DFT results

K2NiF4-type dicalcium silicate
functional: r²SCAN
shear elastic modulus: 112 GPa
modulus of elasticity: 276 GPa
experimental value: Ca2SiO4 (phase not stated): Young's modulus = 140 GPa

Co5 Ge1 (C2/m)
functional: r²SCAN
shear elastic modulus: 72 GPa
modulus of elasticity: 194 GPa

N1 Zr2 (I4₁/amd)
functional: r2SCAN+rVV10
shear elastic modulus: 94 GPa
modulus of elasticity: 238 GPa

ordered Zr₂W₁.₅Mo₁.₅Si (P6̄m2)
functional: r²SCAN
shear elastic modulus: 77 GPa
modulus of elasticity: 204 GPa